MgN2Si [Pmc2_1] was studied in DFT (r2SCAN), where its dh equals 0.3 pC/N, its minimum principal converse piezoelectric coefficient d with the field along the polar axis equals -4.0 pC/N, its largest shear piezoelectric strain constant equals 8.0 pC/N, its maximum thickness-shear mode (TSM) coupling k² equals 8.9 % and its clamped-film sensing figure of merit equals 15.4 GV/m. Ca2NNa2 [R-3m] was studied in r2SCAN+rVV10, where its shear modulus equals 9 GPa and its elastic modulus (E) equals 24 GPa.